[rev-vdW-DF2] a-SiO2 surface at a coverage of 4.1 OH/nm², band of the rock of CH3 bonded to C (mixed with the rock of CH3 bonded to N; the lower in wavenumber of 2 such; one mode per cell) at the reacting site after the step O-H* + (O)2Hf(NEtMe)2* → (O)3Hf(NEtMe)* + HNEtMe (earlier: Hf(NEtMe)4 binds at O-H and loses NEtMe as HNEtMe, then the grafted group loses NEtMe as HNEtMe to another O-H), cell area 1.5 nm² (remark: not checked against measurements; one small patch, and a learned potential made the glass; the product may have lower forms): out-of-plane IR intensity per cell = 1.9 km/mol